[r²SCAN] La2Hf5Be12 (0001) (R-3m): surface energy = 0.57 J/m2
[r2SCAN+rVV10] ZrSnS3 (101) (Pnma): surface energy = 0.28 J/m2
[r²SCAN] LaPt2B (10-10) (P6222): surface energy = 1.39 J/m2
[r²SCAN] AcThB2C2 (021) (P-1): surface energy = 0.86 J/m2
[r²SCAN] L10 PdCd (110): surface energy = 1.17 J/m2
[r²SCAN] ThPa3As (001) (I4/mmm): surface energy = 0.94 J/m2
[r2SCAN+rVV10] YHSe (20-21) (P-6m2): surface energy = 1.28 J/m2
[r2SCAN+rVV10] SrAgSb (001) (P4/nmm): surface energy = 0.51 J/m2